TM gives tetragonal Pb₂Sb₄SiSn (space group I4̄) (at a pressure of 1.5 GPa) a V/N of 26.4 Å³/atom.
LDA gives VNi5As (space group P4/mmm) a V/N of 11.5 Å³/atom.